{"formula": "PdGaIn4", "sg": "P4/mmm", "xc": "PET-OMat-S (machine-learned potential)", "E_form [eV/atom]": -0.21}